Task: estimate the DFT (r2SCAN) result for Sb diffusion along the coincidence interface of Rh(111) with Al-terminated α-Al₂O₃(0001) (coincidence-site match of 3:1 surface cells, θ = 30°, Al₂O₃ strain -2.2%, -2.2%) (remark: this method missed its lab check; an idealized interface; the cell's two interfaces act on each other across the thin layer).
Answer: energy of the substitutional Sb above the most stable state of Sb there 0.00 eV and energy of the pair of substitutional Sb and a vacancy on Rh sites above the most stable state of Sb there 0.48 eV